Calculations on MgZn2SeTe2 [P3m1] with DFT-r2SCAN yield an E_f of -0.78 eV/atom.
With r2SCAN+D3(BJ), we obtain for C18H16S2 [No. 14] a calculated smallest direct gap of 2.890 eV.
With DFT-HSE06, we obtain for MgIr2Ga2 [P4/mbm] (at 3 GPa) an average DOS within approximately ±0.2 eV of the Fermi level of 0.193 states/eV per atom.
Calculations on Ta2NbSiC4 [No. 156] with PBEsol+DMFT yield a maximum PM-phase persistent d-shell moment of 0.071 μ_B, a largest instantaneous d-shell moment m_inst of 1.616 μ_B and an effective mass enhancement of 1.016.
With DFT-r2SCAN, we obtain for dhcp Al [P63/mmc] (+0.75% biaxial strain in the (0001) plane) a wavenumber of the lowest-lying optical phonon at the Brillouin zone centre (negative if imaginary) of 96.55 1/cm.
Calculations on MgSn4S5 [I4/m] with DFT (LDA) (remark: doubtful: it includes the strain energy of another functional's geometry) yield an E_f of -0.68 eV/atom.
With AM05, we obtain for TiRuSi [Pnma] (-1% uniaxial strain along [010]) (remark: doubtful: the average over energy may be far from the value at the Fermi level itself, and can even change the other way) an average DOS within approximately ±0.4 eV of the Fermi level of 0.610 states/eV per atom.
Calculations on Au2Ag3NiIn2 [Amm2] with MACE-MPA-0 (machine-learned potential) yield a wavenumber of the lowest-lying optical phonon at the Brillouin zone centre (negative if imaginary) of 36.14 1/cm.
With DFT-PBEsol, we obtain for Au2InSb [No. 123] a wavenumber of the lowest-lying optical phonon at the Brillouin zone centre (negative if imaginary) of 21.59 1/cm.
With PET-OMat-S (machine-learned potential), we obtain for HfTaMo2O8 [No. 12] a wavenumber of the lowest-lying optical phonon at the Brillouin zone centre (negative if imaginary) of -941.5 1/cm.
With DFT-r2SCAN, we obtain for CdZn4Se2Te3 [No. 12] (1.5 GPa) a volume per atom of 22.5 Å3/atom.
Calculations on SrPbSCl2 [No. 10] with r2SCAN+rVV10 yield an electron effective mass m* of 0.56 m_e.